Calculated properties

Formula  Symmetry  Functional  Remark  ΔH_mix relative to GeFe₂O₄ (Fd3̄m) and CdFe₂O₄ (Fd3̄m) [meV/atom]
CdGeFe₄O₈  No. 216  SCAN  doubtful: it includes the strain energy of another functional's geometry  25.90